Calculated properties

the N_O defect in a TiN(111)/orthorhombic Hf0.5Zr0.5O2/TiN(111) capacitor (site bound to 2 Hf and 1 Zr in the o-Hf0.5Zr0.5O2 layer, 8.8 Å away from the electrode's terminating plane at interface 2, defect density 6.3 × 10¹³ cm⁻²) was studied in DFT (r2SCAN) (remark: one site in one model), where its defect-induced gain in Bader electrons of the electrode equals 0.00, its Bader partial charge of N equals -1.70 e and its d_min of the N atom (bond to Hf) equals 2.03 Å.
an O vacancy in a stack of orthorhombic Hf0.5Zr0.5O2 between W(001) electrodes (site coordinated to 1 W and 2 Zr, 1.9 Å from the electrode's surface plane at interface 2, 7.5×10¹³ cm⁻²) was studied in DFT (r2SCAN) (remark: one site in one model), where its defect-induced gain in Bader electrons of the electrode equals 0.56 and its shortest cross-vacancy distance d_W–Zr equals 3.02 Å.
Within DFT (PBEsol), substitutional La on the Hf site in the W(110)/m-HfO2(010)/W(110) metal–insulator–metal stack (z = 2.6 Å from the electrode's outer plane, interface 1, 5 O coordination, 9.4×10¹³ cm⁻²) (remark: one site in one model) is found to have a defect-induced gain in Bader electrons of the electrode of -0.30 and a Bader partial charge of La of 1.85 e.
Within DFT (PBEsol), La_Zr in the TiN(001)/m-ZrO2(010)/TiN(001) stack (site coordinated to 1 N and 6 O, 2.7 Å from the electrode's surface plane at interface 1, 9.2×10¹³ cm⁻²) (remark: one site in one model) is found to have a defect-induced gain in Bader electrons of the electrode of -0.42 and a Bader partial charge of La of 2.09 e.
F interstitial in a stack of monoclinic HfO2(010) between two TiN(001) electrodes (2.0 Å from the outermost electrode layer at interface 1, areal density 9.4×10¹³ cm⁻²) was studied in DFT (PBEsol) (remark: one site in one model; the defect moves or rebonds away from this site; includes another atom's leaving its site), where its defect-induced gain in Bader electrons of the electrode equals -0.42 and its Bader partial charge of F equals -0.78 e.
Within hybrid DFT (HSE06), V_O in an Mo(110)/m-HfO2(010)/Mo(110) stack (interface #1, 4.4 Å from the electrode's outermost atomic layer, in the monoclinic phase of HfO2, CN = 3 (Hf), 9.4×10¹³/cm²) (remark: one site in one model) is found to have a defect-induced gain in Bader electrons of the electrode of 0.61 and a shortest distance across the vacancy, Hf-Hf of 3.60 Å.
substitutional Si on the Hf site in the Pt(111)/m-HfO2(010)/Pt(111) metal–insulator–metal stack (interface #1, 3.2 Å from the electrode's outermost atomic layer, in the monoclinic phase of HfO2, CN = 7 (O), 9.4×10¹³/cm²) was studied in DFT (PBEsol) (remark: one site in one model; the defect moves or rebonds away from this site), where its defect-induced gain in Bader electrons of the electrode equals -0.09 and its Bader partial charge of Si equals 3.22 e.
oxygen vacancy in Mo(110)/a-Al2O3/Mo(110) stack (site coordinated to 1 Al and 3 Mo, 1.1 Å from the electrode's surface plane at interface 1, 8.9×10¹³ cm⁻²) was studied in DFT (r2SCAN) (remark: one site in one model), where its defect-induced gain in Bader electrons of the electrode equals 1.10 and its shortest distance across the vacancy, Mo-Mo equals 2.65 Å.
V_O in an amorphous-HfO2 stack between Ti3AlC(001) electrodes (site coordinated to 2 Hf and 1 Ti, 2.1 Å from the electrode's surface plane at interface 2, 7.2×10¹³ cm⁻²) was studied in DFT (r2SCAN) (remark: one site in one model), where its defect-induced gain in Bader electrons of the electrode equals -0.01 and its shortest cross-vacancy distance d_Hf–Ti equals 2.84 Å.
Within hybrid DFT (HSE06), O interstitial in a TaN(001)/amorphous HfO2/TaN(001) stack with 4.8 additional O per nm² (1.9 Å from the outermost electrode layer at interface 2, areal density 8.0×10¹³ cm⁻²) (remark: one site in one model) is found to have a defect-induced gain in Bader electrons of the electrode of -1.14 and a Bader partial charge of O of -1.30 e.